DFT results

Compound & Symmetry & System & Method & Lattice thermal conductivity along the c axis at 500 K (BTE, r2SCAN) [W m-1 K-1] \\
\hline
zinc beryllium selenide (ZnBe$_{3}$Se$_{4}$) & P-43m & temperature: 500 & r2SCAN+rVV10 & 15.94 \\
TaSn$_{2}$Pb$_{4}$AsO$_{13}$ & P2$_{1}$ & temperature: 500 & r²SCAN & 1.08 \\
InSiAsO6 & P312 & temperature: 500 & r²SCAN & 9.56 \\